DFT results

Compound & Symmetry & System & Theory & Work function Φ [eV] \\
\hline
TaCo4Ga3 & I4/mmm & (101) surface, ending in Co over Ga, Co and Ta & r2SCAN meta-GGA & 4.6 \\
La3InTe2 & Immm & (011) surface, ending in Te over La and Te & r²SCAN+rVV10 & 4.4 \\
Ga$_3$PdSr(001) surface & Cmcm, No. 63 & half a layer of Ga termination above SrPdGa & r2SCAN meta-GGA & 3.8 \\
MAX-phase CGeTi$_2$(10$\bar{1}$0) surface & - & Ge (out of Ti$_2$Ge) termination above 2 Ti (out of Ti$_2$Ge) and 2 C & r2SCAN meta-GGA & 4.0 \\
YNiCu4 & P-6m2 & (0001) surface, ending in YNiCu over 3 Cu & r2SCAN meta-GGA & 4.0 \\
AsCo$_2$(131) surface & Amm2, No. 38 & 0.5 As (out of CoAs) termination above 2 As & r2SCAN meta-GGA & 4.7 \\
2-MnP$_4$(010) surface & P$\bar{1}$, No. 2 & P termination above P and Mn & r2SCAN meta-GGA & 5.3 \\
Sc2TeSe & R3m & (10-11) surface, ending in Te over Sc & r2SCAN meta-GGA & 4.0 \\